Simulation summary

Q: What does DFT-PBEsol give for a neutral Se_Te center in MnCuSeTe (Cm) (32-atom cell)?
A: The mean radial displacement of the defect's first coordination shell (positive outward) is -0.167 angstrom and the maximum change in position of a host atom is 0.222 angstrom.

Q: What does TM give for an O_F center in AgRuF6 (P-31c) (8.33% O)?
A: The total spin magnetic moment of the cell is 3 Bohr magnetons and the max. atomic spin moment ms is 2.011 Bohr magnetons.

Task: estimate the MACE-MPA-0 (machine-learned potential) result for Bi substituting for Si in ThSi2-type YSi2 (I41/amd) (1 in 20) (remark: doubtful: it relaxed to a cell whose proportions differ from the given one's by over 8%).
Answer: ΔE_sub 1.98 eV

Task: estimate the BEEF-vdW result for Pt2GdSi2 (100) (P4/nmm) (6.3 Å film).
Answer: electronic DOS in a window of about ±0.2 eV centered on the Fermi energy 0.819 states/eV per atom, spin polarization near EF -11.81 % and max. atomic spin moment ms 6.755 Bohr magnetons

Task: estimate the r2SCAN+D3(BJ)-ATM result for VAg3Te4 (Pmn2_1).
Answer: theoretical largest Eg near the Fermi energy 0.220 eV and theoretical highest occupied to lowest unoccupied eigenvalue gap 0.220 eV

Task: estimate the DFT-PBEsol result for an In_Zn center in Zn2Pd3Hf3 (P6_3/mcm) (1 in 8) (remark: doubtful: the average over energy may be far from the value at the Fermi level itself, and can even change the other way).
Answer: electronic DOS in a window of about ±0.4 eV centered on the Fermi energy 0.613 states/eV per atom

Task: estimate the DFT-HSE06 result for a Zn_Fe center in Fe2SrP4 (I4/mmm) (1 in 8).
Answer: electronic DOS in a window of about ±0.4 eV centered on the Fermi energy 0.152 states/eV per atom, spin polarization near EF 7.97 %, total spin magnetic moment of the cell 16.12 Bohr magnetons and max. atomic spin moment ms 2.828 Bohr magnetons

Q: What does DFT-HSE06 give for Mg3RhAg2 (P-3m1)?
A: The electronic DOS in a window of about ±0.4 eV centered on the Fermi energy is 0.259 states/eV per atom.

Task: estimate the SCAN result for a sheet of HfTeHI (R3m) (3 layers) (remark: doubtful).
Answer: vacuum work function 2.46 eV

Task: estimate the DFT-r2SCAN result for VCoO4 (100) (C2/m) (16.6 Å film).
Answer: theoretical smallest direct gap 1.066 eV

Task: estimate the DFT-HSE06 result for a neutral In_Cu center in In4CuIr (P4/mmm) (24-atom cell).
Answer: electronic DOS in a window of about ±0.4 eV centered on the Fermi energy 0.356 states/eV per atom

Q: What does LC-ωPBE give for Na substituting for K in K2Te3 (Pnma) (1 in 24)?
A: The theoretical largest Eg near the Fermi energy is 6.046 eV and the theoretical highest occupied to lowest unoccupied eigenvalue gap is 6.046 eV.

Q: What does HSE03 give for a Tl_Al center in AlIn2Zr3 (P4/mmm) (1 in 4)?
A: The electronic DOS in a window of about ±0.4 eV centered on the Fermi energy is 0.540 states/eV per atom.

Q: What does DFT-r2SCAN give for Ni3Y2 (110) (Cmce) (6.6 Å film)?
A: The surface energy per unit area is 1.59 J/m^2.

Q: What does OFR2 give for trinickel phosphide (P1)?
A: The electronic DOS in a window of about ±0.4 eV centered on the Fermi energy is 0.647 states/eV per atom.

Task: estimate the r2SCAN+rVV10 result for Sn3In3Au3Pd (P3m1) (remark: doubtful).
Answer: electronic DOS in a window of about ±0.4 eV centered on the Fermi energy 0.298 states/eV per atom

Q: What does DFT-HSE06 give for a neutral V_Pd center in Pd2Te3 (R-3m) (35-atom cell, Te-rich) (remark: doubtful: it includes the strain energy of another functional's geometry)?
A: The formation enthalpy is 0.03 eV.

Q: What does MACE-MPA-0+D3(BJ) (machine-learned potential) give for PbInGaO4 (Imma)?
A: The ΔEf is -1.68 eV per atom.

Task: estimate the DFT-r2SCAN result for a neutral Zn_i center in ZnCd5S2Te4 (Pm) (24-atom cell).
Answer: maximum change in position of a host atom 0.329 angstrom

Q: What does PBEsol+DMFT give for VW3S4Se4 (P3m1)?
A: The maximum PM-phase persistent d-shell moment is 0.519 Bohr magnetons and the maximum equal-time d-shell moment is 1.847 Bohr magnetons.

Q: What does HSE03 give for CuIrZr (100) (Cmcm) (4.2 Å film)?
A: The vacuum work function is 4.61 eV.

Q: What does DFT-r2SCAN give for ScPdCuSn (F-43m)?
A: The volume is 16.9 Å³ per atom.

Q: What does DFT-PBEsol give for SnAgSc (P-6m2)?
A: The electronic DOS in a window of about ±0.2 eV centered on the Fermi energy is 0.562 states/eV per atom and the ⟨vF⟩ is 4.680 10⁵ m/s.

Q: What does DFT-r2SCAN give for Nb2Ta6Ti (0001) (P-3m1) (17.0 Å film)?
A: The vacuum work function is 3.83 eV.